Simulation summary

r²SCAN predicts that La₂ZnGa₂ in C2/m has a Js of 0.026 T and a spin polarization at the Fermi level of 42 %.
r²SCAN predicts that Co₂PtSi₄ in R3̄m has a ρλ along the worst axis of 18.6 ×10⁻¹⁶ Ω m².
r²SCAN predicts that Mg2Ni5ZnB2 in P4/mbm has a plasma energy ħω_p of 3.94 eV, a root-mean-square Fermi velocity of 3.93 ×10⁵ m/s, a ρ0λ product of 14.4 ×10⁻¹⁶ Ω m², a lowest Drude plasma frequency of 3.28 eV, a Drude plasma energy (maximum over directions) of 5.02 eV and a ρλ product along the best axis of 9.66 ×10⁻¹⁶ Ω m².
r²SCAN gives Ca4InGe3 in Pmm2 a second-order elastic constant C44 of 26.6 GPa, a second-order elastic constant C55 of 36.8 GPa and a second-order elastic constant C66 of 42.4 GPa.
r²SCAN predicts that NiRhZn in P3̄m1 has an average QTAIM atomic volume of Ni of 11.3 Å³, an average QTAIM atomic volume of Rh of 15.7 Å³ and an average QTAIM atomic volume of Zn of 10.6 Å³.
r²SCAN predicts that YScRh2 in P4/mmm has an intensity reflection coefficient at 450 nm of 28 %, an intensity reflection coefficient at 550 nm of 43 %, an intensity reflection coefficient at 633 nm of 54 % and an intensity reflection coefficient at 650 nm of 57 %.
r²SCAN predicts that YScNiRu in F4̄3m has an Y magnetic moment of -0.05 μ_B, a Sc magnetic moment of -0.05 μ_B, a Ni magnetic moment of 0.44 μ_B and a Ru magnetic moment of 0.16 μ_B.
r²SCAN gives TiV6W5 in Immm a Js of 0.063 T and a spin polarization at the Fermi level of 7 %.
r²SCAN predicts that SrNiCuGe in R3m has a width of the photon-energy range with hyperbolic dispersion of 0.67 eV and a ⟨ε2^inter⟩ (800–2500 nm) of 16.
r²SCAN gives LiSmGe in P6̄2m an optical absorption per unit volume of a small spherical particle in water between 400 and 700 nm of 13 μm²/μm³ and an optical absorption per unit volume of a small spherical particle in water between 700 and 1350 nm of 3.2 μm²/μm³.
r2SCAN + SOC predicts that LiGa(PO₄)F in P1̄ has a valence-band spin splitting of 0.00 meV, a k-linear spin-splitting coefficient of the valence band of 0.00 eV Å, an energy separation of the spin-split conduction bands of 0.00 meV and a conduction band spin splitting parameter αc of 0.00 eV Å.
r²SCAN predicts that MnPd₁₂In₃ in P4/mmm has an average QTAIM atomic volume of Mn of 10.9 Å³, an average QTAIM atomic volume of Pd of 16.4 Å³ and an average QTAIM atomic volume of In of 14.5 Å³.